Simulation summary

1. PtBiSb (P213), (001) surface, 9.9 Å film: LDA density of states within about 0.2 eV of the Fermi level 0.412 states/eV per atom
2. Sc5Al3 (C2/m), Zn substitutional on Al (next to 12 Sc), 1 in 12: HSE06 substitution energy 0.63 eV
3. FeCr2Te4 (C2/m), Bi substituting for Te (5-fold site), 1 in 16: mBEEF density of states within about 0.4 eV of the Fermi level 0.419 states/eV per atom, spin polarisation near the Fermi level 9.96 %, net spin moment of the cell 32.66 μB, largest spin moment on one atom 3.288 μB
4. L21 Co2MnGa, (110) surface, 4.0 Å film: vdW-DF-cx work function 4.51 eV
5. ordered Ga0.5Al1.5NP (P3m1): PBEsol formation energy -0.52 eV per atom
6. Cs2TlRuF6 (Fm-3m), (110) surface, 9.8 Å film: PBEsol work function 3.69 eV
7. Co4Pt5 (I4/mmm), Fe substituting for Pt (next to 8 Co and 4 Pt), 1 in 15: PBEsol substitution energy -0.28 eV
8. ordered AlP0.5As0.5 (P-1): SCAN+rVV10 density of states within about 0.4 eV of the Fermi level 0.179 states/eV per atom
9. Fe2Ga2S5, Al substitutional on Fe in a sheet, 1 in 8: PBEsol (remark: not the ground state; doubtful) work function 4.16 eV
10. FeAl (Imma), neutral Fe-on-Al antisite, 36-atom cell, Fe-rich: r²SCAN (remark: doubtful: it includes the strain energy of another functional's geometry) formation energy -0.30 eV
11. famatinite Cu3SbS4, Au substitutional on Sb, 1 in 4: PBEsol substitution energy 0.90 eV
12. V4Ru4Ir5 (I4/m), (100) surface, 14.5 Å film: HSE12s (remark: doubtful: it includes the strain energy of another functional's geometry) surface energy 3.51 J/m²
13. Ta2Pd3 (I4/mmm): SevenNet-l3i5 (machine-learned potential) shear modulus (Hill average) 38.11 GPa, Young's modulus (Hill average) 106.8 GPa, elastic constant C11 238.5 GPa, elastic constant C12 139.0 GPa, elastic constant C13 154.9 GPa, elastic constant C33 250.2 GPa
14. Ti3Nb2C4 (C2/m), (001) surface, 19.6 Å film: HSE06 (remark: doubtful: it includes the strain energy of another functional's geometry) surface energy 2.61 J/m²
15. LaPtGe3 (P2/m), (110) surface, 12.0 Å film: MACE-MPA-0 (machine-learned potential) (remark: doubtful: the cells may differ in a second way, such as a distortion that only some of them made, so their differences needn't come from the stated change) surface energy 0.83 J/m²
16. AsP (R-3m), Te substitutional on P, 1 in 26: r²SCAN+D3(BJ) density of states within about 0.4 eV of the Fermi level 0.213 states/eV per atom
17. Hf2Ta2TeS3Se4 (Cm): r²SCAN+D3(BJ) density of states within about 0.4 eV of the Fermi level 0.370 states/eV per atom, energy of mixing from HfTaS2Se2 and HfTaTe2Se2 in the P2/m structure 5.727 meV/atom
18. Pd9Ni2Te (P4/mmm), neutral Te-on-Pd antisite (site 4 of 4), 24-atom cell: r²SCAN (remark: doubtful: the cells may be in different spin or electronic states, so their differences needn't come from the stated change) density of states within about 0.4 eV of the Fermi level 0.873 states/eV per atom, spin polarisation near the Fermi level -32.99 %, net spin moment of the cell 6.146 μB, largest spin moment on one atom 1.159 μB
19. CaGeTe2 (R-3m), P substitutional on Te, 1 in 14: HSE06 (remark: doubtful: it includes the strain energy of another functional's geometry) substitution energy 1.63 eV
20. KHgSe (C2/m), (001) surface, 21.7 Å film: PBEsol surface energy 0.15 J/m²
21. Pd5Te (Cmmm), (010) surface, 11.5 Å film: HSE06 (remark: doubtful: it includes the strain energy of another functional's geometry) surface energy 1.35 J/m²
22. Mg3Ag2Al7 (R-3m): r²SCAN lattice constant a 5.426 Å, lattice constant c 25.86 Å
23. GaP (P42/mnm), (001) surface, 3.8 Å film: HSE06 electron affinity 3.39 eV [lab value: GaP (F-43m): electron affinity = 4 eV (300 K)]
24. ZnSb2Te (R3m), neutral Zn-on-Te antisite, 28-atom cell, from the pure elements: HSE06+D3(BJ) (remark: doubtful: it includes the strain energy of another functional's geometry) formation energy 3.33 eV